Simulation summary

According to DSH, SnC₂N₂Se₂ (P1̄) (at 2 GPa) has a computed band gap of 3.2 eV. According to HSE06 hybrid DFT, the potassium sodium gold arsenide K₃NaAu₂As₂ (Pm) (at 4 GPa) has a computed band gap of 1.4 eV. According to r2SCAN meta-GGA, Cd₂Hg₂STe₃ (P3m1) (-0.5% biaxial strain in the (0001) plane) has a computed band gap of 0.0 eV. At the TPSSh level, the rubidium magnesium manganese fluoride Rb₂MgMnF₆ (Fm3̄m) (spins ferromagnetic) shows a computed band gap of 4.9 eV. According to rMS-RPBEl, Ag7Cd (Fmmm) (on the lattice of Ag7In) has a computed band gap of 0.0 eV. When unstrained Fe (phase not stated) is measured, the band gap is 0 eV (a metal, no gap). According to HSEsol, ε-elemental iron (+3% uniaxial strain along [1-100], other dimensions held) has a computed band gap of 0.0 eV. At the HSE06+D3 level, the strontium bismuth oxide SrBi₂O₄ (C2/m) (-2% biaxial strain in the (100) plane) shows a computed band gap of 3.9 eV. At the rev-vdW-DF2 level, nickel(IV) oxide (Fm3̄m) shows a computed band gap of 0.0 eV. At the HSE12s level, the iron cobalt silicide FeCo₃Si₂ (C2/m) (at 7.5 GPa) shows a computed band gap of 0.0 eV. According to DFT (PBEsol), B₅PAs₂Sb₂ (I4̄m2) has a computed band gap of 0.5 eV. At the HSE06 hybrid DFT level, the Ti-Ag compound Ti₂Ag (Fmmm) shows a computed band gap of 0.0 eV. According to HSE06 hybrid DFT, the Ru-Al compound Ru₂Al₃ (I4/mmm) (-1.5% uniaxial strain along [100]) has a computed band gap of 0.0 eV.